Calculated properties

| Formula | Symmetry | Theory | Result | lab value |
|---|---|---|---|---|
| Na2ZrBr6 | P-31m | r²SCAN+rVV10 | theoretical density 3.87 g/cm3; E_hull (compound itself excluded from the hull) 29 meV per atom; cohesive energy 3.56 eV atom⁻¹ | - |
| Zn5Cd | P-6m2 | DFT (PBEsol) | theoretical density 7.92 g/cm3; electronic DOS g(EF) 0.24 per eV per atom | - |
| 1T-MoS2 | P-3m1 | r²SCAN+rVV10 | theoretical density 4.96 g/cm3; E_hull (compound itself excluded from the hull) 293 meV per atom; cohesive energy 4.75 eV atom⁻¹; electronic DOS g(EF) 0.36 per eV per atom | MoS2 (C7 type, P63/mmc): density = 5 g/cm³ (single crystal, X-ray density); MoS2 (P63/mmc): cohesive energy = 5.18 eV per atom |
| Sb2O2IBr | Cm | r²SCAN+rVV10 | theoretical density 5.62 g/cm3; E_hull (compound itself excluded from the hull) 32 meV per atom; cohesive energy 3.40 eV atom⁻¹ | - |
| SrP3 | C2/m | r2SCAN meta-GGA | theoretical density 3.36 g/cm3; E_hull (compound itself excluded from the hull) -30 meV per atom; electronic DOS g(EF) 0.01 per eV per atom | - |
| BiCdO2I | Cmc21 | vdW-DF3-opt2 | theoretical density 6.98 g/cm3; E_hull (compound itself excluded from the hull) 20 meV per atom | - |
| Pt4CuGaGe | P4/mmm | r2SCAN meta-GGA | theoretical density 15.52 g/cm3; E_hull (compound itself excluded from the hull) -1 meV per atom; cohesive energy 5.24 eV atom⁻¹; electronic DOS g(EF) 0.24 per eV per atom | - |
| Cd6Ra2As5 | R-3m | r²SCAN+rVV10 | theoretical density 6.98 g/cm3; E_hull (compound itself excluded from the hull) 44 meV per atom; cohesive energy 2.60 eV atom⁻¹; electronic DOS g(EF) 0.14 per eV per atom | - |
| Ag3K3P2 | R-3m | r²SCAN+rVV10 | theoretical density 4.06 g/cm3; E_hull (compound itself excluded from the hull) -29 meV per atom; cohesive energy 2.81 eV atom⁻¹ | - |
| Na2C2O4 | Fddd | r2SCAN meta-GGA | theoretical density 2.26 g/cm3; E_hull (compound itself excluded from the hull) 39 meV per atom; cohesive energy 5.22 eV atom⁻¹ | - |
| 1T-TaTe2 | P-3m1 | r²SCAN+rVV10 | theoretical density 8.83 g/cm3; cohesive energy 4.84 eV atom⁻¹; electronic DOS g(EF) 0.588 per eV per atom | TaTe2 (phase not stated): density = 9.4 g/cm³ (monoclinic) |
| Li6Sb | R-3m | r2SCAN meta-GGA | theoretical density 2.10 g/cm3; E_hull (compound itself excluded from the hull) 22 meV per atom; cohesive energy 2.12 eV atom⁻¹; electronic DOS g(EF) 0.21 per eV per atom | - |
| CdKSb | P4/nmm | r2SCAN meta-GGA | theoretical density 4.70 g/cm3; cohesive energy 2.02 eV atom⁻¹ | - |
| Tl2SrS2 | R-3m | optB86b-vdW | theoretical density 6.36 g/cm3; E_hull (compound itself excluded from the hull) -1 meV per atom | - |
| RbZn4AsP2 | R-3m | r2SCAN meta-GGA | theoretical density 4.72 g/cm3; E_hull (compound itself excluded from the hull) 9 meV per atom; cohesive energy 2.43 eV atom⁻¹ | - |
| LaAsS | Pnma | r²SCAN+D4 | theoretical density 5.72 g/cm3; E_hull (compound itself excluded from the hull) -97 meV per atom; electronic DOS g(EF) 0.00 per eV per atom | - |